| formula | space group | system | method | remark | result |
|---|---|---|---|---|---|
| MoTe2 | - | two-dimensional (2D) nanosheet, two layers, turned 180°, Te over Te | DFT (LDA) | - | EA 4.0 eV |
| GeSb2Se4 | - | sheet, two layers, turned 180°, Se over a deeper Se | DFT (LDA) | - | bilayer E_bind per unit area 0.265 J m⁻² |
| Cs2WBr3Cl3 | R-3m | 2 + 2 superlattice | DFT (PBEsol) | - | crystal density 4.743 g/cm3; mean nearest-neighbour (NN) spacing 2.699 Å; a-axis lattice constant 7.351 Å; lattice constant c 35.71 Å; average Cl nearest-neighbor distance 2.364 Å; average Br nearest-neighbor distance 2.517 Å |
| trigonal Al2VSbO8 | P3m1 | 1 + 1 superlattice | DFT (PBE) | - | ΔHf -2.3 eV/atom |
| BiSbSe3 | - | two-dimensional (2D) nanosheet, two layers, turned 180°, Se over Sb | DFT (LDA) | - | theoretical Eg 0.4 eV |
| LaScO3 | P63/mmc | - | DFT (PBE) | - | ΔHf -3.5 eV/atom |
| NbSe2 | - | two-dimensional (2D) nanosheet | PBE+D3(BJ) | - | theoretical Eg 0.0 eV |
| trigonal AgGaO2 | P3m1 | - | MACE-MPA-0 (machine-learned potential) | - | ΔHf -1.1 eV/atom |
| Cd3STe2 | Imm2 | - | GLLB-SC | - | electron effective mass m* 0.11 m_e |
| monoclinic CoNiGeSi | P21/m | 1 + 1 superlattice | DFT (LDA) | - | average DOS within approximately ±0.4 eV of the Fermi level 0.444 states/eV per atom |
| monoclinic HfZrTi2Si2Ge2 | Pm | 1 + 1 superlattice | DFT (PBEsol) | - | average DOS within approximately ±0.4 eV of the Fermi level 0.382 states/eV per atom |
| rhombohedral Cs2CdPbBr3Cl3 | R3m | 1 + 1 superlattice | DFT (PBE) | doubtful | electron effective mass m* 0.29 m_e |
| WMoSe2S2 | P-6m2 | 2 + 2 superlattice | DFT (LDA) | - | reciprocal of the direction-averaged inverse hole effective mass 0.735 m_e |
| SnGeSeS | Pm | 1 + 1 superlattice | CHGNet 0.3.0 (machine-learned potential) | doubtful: it relaxed to a cell whose proportions differ from the given one's by over 8% | volume 25 Å³ per atom |
| orthorhombic TaRuRhCo | Pmmm | - | rSCAN | doubtful: it includes the strain energy of another functional's geometry | ΔHf -0.3 eV/atom |
| GeBi2Te4 | - | two-dimensional (2D) nanosheet, two layers, parallel, Te over Bi | GLLB-SC | - | theoretical Eg 1.3 eV |